Simulation summary

| formula | system | functional | remark | rate constant at 200 °C expressed as log₁₀(k/s⁻¹) | rate constant at 300 °C expressed as log₁₀(k/s⁻¹) | rate constant at 400 °C expressed as log₁₀(k/s⁻¹) |
|---|---|---|---|---|---|---|
| H diffusing outward at the Pt(111) surface | the most weakly bound atom of an adsorbed layer of 14.8 H atoms/nm² (7 per cell), with the others left on the surface, from its most stable site up to 2.15 Å deep to that on the surface, no tunneling | rev-vdW-DF2 + harmonic transition-state theory | not checked against measurements | 10.0 | 10.5 | 10.9 |